First-principles data

With the bands' velocities (r2SCAN, with PBEsol's spin-orbit correction), we obtain for HfAs (space group No. 160) (spin-orbit: if heavy) a plasma energy in r2SCAN of 1.55 eV.
With r²SCAN, we obtain for ZrTi5C3 (space group No. 12) a plasma energy in r2SCAN of 3.07 eV, a resistivity at 300 K of a square wire 8 nm wide in r2SCAN of 56.4 μΩ cm, a phonon-limited resistivity at 77 K by Ziman's formula in r2SCAN of 3.50 μΩ cm, a Drude lifetime of the electrons at 300 K in r2SCAN of 12.4 fs, a rise of the phonon-limited resistivity with temperature at 300 K in r2SCAN of 0.430 % per K and a ratio of the highest to the lowest resistivity by direction of 1.45.
Calculations on ordered Hf0.75Ti0.25Ru (space group No. 229) (spin-orbit: if heavy) with the bands' velocities (r2SCAN, with PBEsol's spin-orbit correction) yield a plasma energy in r2SCAN of 4.16 eV.
With the bands' velocities (r2SCAN, with PBEsol's spin-orbit correction), we obtain for ScHf3B2BiS (space group No. 156) (spin-orbit: if heavy) a plasma energy in r2SCAN of 3.03 eV.
Calculations on OsPtAl2 (space group P4/mmm) (spin-orbit: if heavy) with the bands' velocities (r2SCAN, with PBEsol's spin-orbit correction) yield a plasma energy in r2SCAN of 4.70 eV.
Calculations on YHfPd6 (space group No. 225) (spin-orbit: if heavy) with the bands' velocities (r2SCAN, with PBEsol's spin-orbit correction) yield a plasma energy in r2SCAN of 4.02 eV.
Calculations on Ac4Mg3Cd5Al8 (space group No. 115) (spin-orbit: if heavy) with the bands' velocities (r2SCAN, with PBEsol's spin-orbit correction) yield a plasma energy in r2SCAN of 3.92 eV.
With r²SCAN, we obtain for HoPdGa (space group No. 62) a plasma energy in r2SCAN of 4.01 eV, a resistivity at 300 K of a square wire 8 nm wide in r2SCAN of 44.4 μΩ cm, a phonon-limited resistivity at 77 K by Ziman's formula in r2SCAN of 8.50 μΩ cm, a Drude lifetime of the electrons at 300 K in r2SCAN of 7.4 fs, a rise of the phonon-limited resistivity with temperature at 300 K in r2SCAN of 0.345 % per K and a ratio of the highest to the lowest resistivity by direction in r2SCAN of 1.91.
With r²SCAN, we obtain for La4Ni5Cu2 (space group No. 10) a plasma energy in r2SCAN of 2.79 eV, a resistivity at 300 K of a square wire 8 nm wide in r2SCAN of 59.8 μΩ cm, a phonon-limited resistivity at 77 K by Ziman's formula in r2SCAN of 9.86 μΩ cm, a Drude lifetime of the electrons at 300 K in r2SCAN of 13.2 fs, a rise of the phonon-limited resistivity with temperature at 300 K in r2SCAN of 0.345 % per K and a ratio of the highest to the lowest resistivity by direction of 1.77.
Calculations on Rh3Sn2Ge (space group No. 189) (spin-orbit: if heavy) with the bands' velocities (r2SCAN, with PBEsol's spin-orbit correction) yield a plasma energy in r2SCAN of 5.43 eV.
Calculations on Dy2GeSe (space group No. 15) with r²SCAN yield a plasma energy in r2SCAN of 2.01 eV, a resistivity at 300 K of a square wire 8 nm wide in r2SCAN of 84.2 μΩ cm, a phonon-limited resistivity at 77 K by Ziman's formula in r2SCAN of 5.34 μΩ cm, a Drude lifetime of the electrons at 300 K in r2SCAN of 34.8 fs, a rise of the phonon-limited resistivity with temperature at 300 K in r2SCAN of 0.361 % per K and a ratio of the highest to the lowest resistivity by direction in r2SCAN of 1.24.
With r²SCAN, we obtain for CaPt2AuB (space group No. 107) a plasma energy in r2SCAN of 2.43 eV, a resistivity at 300 K of a square wire 8 nm wide in r2SCAN of 59.5 μΩ cm, a phonon-limited resistivity at 77 K by Ziman's formula in r2SCAN of 4.69 μΩ cm, a Drude lifetime of the electrons at 300 K of 31.7 fs, a rise of the phonon-limited resistivity with temperature at 300 K in r2SCAN of 0.384 % per K and a ratio of the highest to the lowest resistivity by direction in r2SCAN of 1.05.
Calculations on hexagonal HfB2 (spin-orbit: if heavy) with the bands' velocities (r2SCAN, with PBEsol's spin-orbit correction) yield a plasma energy in r2SCAN of 4.63 eV.
With the bands' velocities (r2SCAN, with PBEsol's spin-orbit correction), we obtain for C36 TaZn2 (space group No. 194) a plasma energy in r2SCAN of 2.74 eV.
Calculations on AcMg2Ag4 (space group I4/mmm) (spin-orbit: if heavy) with the bands' velocities (r2SCAN, with PBEsol's spin-orbit correction) yield a plasma energy in r2SCAN of 4.93 eV.
With the bands' velocities (r2SCAN, with PBEsol's spin-orbit correction), we obtain for Hf4B2BiS (space group No. 187) (spin-orbit: if heavy) a plasma energy in r2SCAN of 3.34 eV.
Calculations on Lu4SiSe3 (space group No. 139) (spin-orbit: if heavy) with the bands' velocities (r2SCAN, with PBEsol's spin-orbit correction) yield a plasma energy in r2SCAN of 4.61 eV.
Calculations on Tm2RuIr3 (space group No. 194) with r²SCAN yield a plasma energy in r2SCAN of 3.71 eV, a resistivity at 300 K of a square wire 8 nm wide in r2SCAN of 35.7 μΩ cm, a phonon-limited resistivity at 77 K by Ziman's formula in r2SCAN of 7.66 μΩ cm, a Drude lifetime of the electrons at 300 K of 8.2 fs, a rise of the phonon-limited resistivity with temperature at 300 K in r2SCAN of 0.354 % per K and a ratio of the highest to the lowest resistivity by direction in r2SCAN of 2.02.
With the bands' velocities (r2SCAN, with PBEsol's spin-orbit correction), we obtain for Co2PdTe4 (space group Fd-3m) a plasma energy in r2SCAN of 2.37 eV.
Calculations on Hf3B4Se (space group No. 187) (spin-orbit: if heavy) with the bands' velocities (r2SCAN, with PBEsol's spin-orbit correction) yield a plasma energy in r2SCAN of 3.32 eV.
Calculations on Sc2SbTe (space group No. 123) (spin-orbit: if heavy) with the bands' velocities (r2SCAN, with PBEsol's spin-orbit correction) yield a plasma energy in r2SCAN of 4.12 eV.
With r²SCAN, we obtain for Na2CaSi4 (space group No. 166) a plasma energy in r2SCAN of 1.65 eV, a resistivity at 300 K of a square wire 8 nm wide in r2SCAN of 53.9 μΩ cm, a phonon-limited resistivity at 77 K by Ziman's formula in r2SCAN of 6.75 μΩ cm, a Drude lifetime of the electrons at 300 K in r2SCAN of 37.5 fs, a rise of the phonon-limited resistivity with temperature at 300 K in r2SCAN of 0.376 % per K and a ratio of the highest to the lowest resistivity by direction in r2SCAN of 6.18.
With r²SCAN, we obtain for Zr2BeBN (space group No. 166) a plasma energy in r2SCAN of 3.85 eV, a resistivity at 300 K of a square wire 8 nm wide in r2SCAN of 35.7 μΩ cm, a phonon-limited resistivity at 77 K by Ziman's formula of 0.66 μΩ cm, a Drude lifetime of the electrons at 300 K in r2SCAN of 26.8 fs, a rise of the phonon-limited resistivity with temperature at 300 K in r2SCAN of 0.485 % per K and a ratio of the highest to the lowest resistivity by direction in r2SCAN of 1.29.
Calculations on HfTaN (space group No. 156) (spin-orbit: if heavy) with the bands' velocities (r2SCAN, with PBEsol's spin-orbit correction) yield a plasma energy in r2SCAN of 3.35 eV.
With the bands' velocities (r2SCAN, with PBEsol's spin-orbit correction), we obtain for TiWC2 (space group P63/mmc) (spin-orbit: if heavy) a plasma energy in r2SCAN of 1.95 eV.
Calculations on Hf2InC (space group No. 166) (spin-orbit: if heavy) with the bands' velocities (r2SCAN, with PBEsol's spin-orbit correction) yield a plasma energy in r2SCAN of 4.16 eV.
Calculations on Sc3BiSb2 (space group No. 63) with the bands' velocities (r2SCAN, with PBEsol's spin-orbit correction) yield a plasma energy in r2SCAN of 1.97 eV.
With the bands' velocities (r2SCAN, with PBEsol's spin-orbit correction), we obtain for Pd2CuSn (space group No. 123) (spin-orbit: if heavy) a plasma energy in r2SCAN of 6.40 eV.
Calculations on Ti3BeB5 (space group No. 74) with r²SCAN yield a plasma energy in r2SCAN of 3.33 eV, a resistivity at 300 K of a square wire 8 nm wide in r2SCAN of 28.3 μΩ cm, a phonon-limited resistivity at 77 K by Ziman's formula of 0.72 μΩ cm, a Drude lifetime of the electrons at 300 K in r2SCAN of 26.6 fs, a rise of the phonon-limited resistivity with temperature at 300 K in r2SCAN of 0.495 % per K and a ratio of the highest to the lowest resistivity by direction in r2SCAN of 1.52.
With the bands' velocities (r2SCAN, with PBEsol's spin-orbit correction), we obtain for ScPd2Au (space group No. 123) (spin-orbit: if heavy) a plasma energy in r2SCAN of 2.69 eV.
With r²SCAN, we obtain for Zr6C5N (space group No. 12) a plasma energy in r2SCAN of 4.26 eV, a resistivity at 300 K of a square wire 8 nm wide in r2SCAN of 42.6 μΩ cm, a phonon-limited resistivity at 77 K by Ziman's formula in r2SCAN of 0.91 μΩ cm, a Drude lifetime of the electrons at 300 K in r2SCAN of 16.6 fs, a rise of the phonon-limited resistivity with temperature at 300 K of 0.508 % per K and a ratio of the highest to the lowest resistivity by direction in r2SCAN of 1.07.
With the bands' velocities (r2SCAN, with PBEsol's spin-orbit correction), we obtain for kotulskite (PdTe) (space group No. 194) a plasma energy in r2SCAN of 5.31 eV.